Calculated properties

r²SCAN predicts that RbAgIn₂O₄ (space group P3̄m1) has a ΔEf of -1.5 eV/atom.
r²SCAN predicts that MgZnO₂ (space group Pna2₁) has a mass per unit volume of 4.28 g/cc, an energy relative to competing phases of 52 meV per atom and a cohesive energy Ec of 4.46 eV/atom.